First-principles data

compound	case	theory	remark	Si 2p3/2 BE (vs. E_vac of the adsorbate-free surface, one-point calibration to experiment) [eV]	Si 2p3/2 binding energy shift relative to the substrate peak [eV]	Si 2p3/2 initial-state shift vs. the substrate line [eV]	final-state contribution to the Si 2p3/2 core-level shift relative to the substrate peak [eV]
(2×1)-reconstructed Si(100) surface with one Si–OH and one Si–H per dimer, all Si–OH on the same side of the row	surface Si atom (bonded to H and 2 Si, and to Cl of the adsorbate; 1.5 Å below the adsorbate-free surface's top heavy atom) beside reacted Cl2 (split into 2 × Cl (on Si)), surface coverage 0.85 nm⁻²	r2SCAN ΔSCF on r2SCAN+rVV10 geometries	other products may be lower	104.73	1.16	0.75	0.41